First-principles data

At the r2SCAN meta-GGA level, Sc₃Al₅ (space group Pnma, orthorhombic) shows a minimum Al–Al interatomic distance of 2.66 Å and a shortest Sc–Al bond length of 2.79 Å.

According to r2SCAN meta-GGA, La₂MnZrS₆ (space group P2₁/c, monoclinic) has an elastic stiffness C44 of 48.3 GPa, an elastic stiffness C55 of 30.1 GPa, an elastic stiffness C66 of 34.0 GPa, an elastic stiffness C15 of 1.6 GPa, an elastic stiffness C25 of 2.3 GPa and an elastic stiffness C35 of 0.6 GPa.